r2SCAN+rVV10 predicts that a nanosheet of indium monotelluride has an electron affinity of 3.70 eV.